Formula & Symmetry & System & Theory & Result \\
\hline
tetragonal ordered Mg$_{0.25}$Zn$_{0.75}$O & I$\bar{4}$2m, tetragonal & Ga dopant on a Zn site (site 1 of 2), 1 in 12 & PBEsol & ΔE$_{sub}$ -0.2 eV \\
tetragonal CdSnS$_2$(110) surface & P4/mmm, tetragonal & 8.4 Å film & PBE+D3(BJ) & density of states within about 0.2 eV of the Fermi energy 0.102 states/eV per atom \\